Computed values

monoclinic Ba1 O4 Sr1 Tl4 (P2/m) by r2SCAN+rVV10 -> avg. NN distance at the O site (6 neighbors) 2.596 angstrom
rhombohedral Ag1 Ca1 I1 Te1 (R-3m) by HSE06+D3 -> calculated min. direct gap 2.774 eV, hole conductivity effective mass (directional harmonic mean) 0.523 m0
orthorhombic Co2 Fe3 Ir1 Rh2 (Fmmm) by MGGAC -> magnetic moment per atom 1.85 μB per atom
tetragonal Mg1 Pb5 S3 Se3 (P4/mmm) by DFT-HSE06 -> calculated min. direct gap 0.826 eV, hole conductivity effective mass (directional harmonic mean) 0.167 m0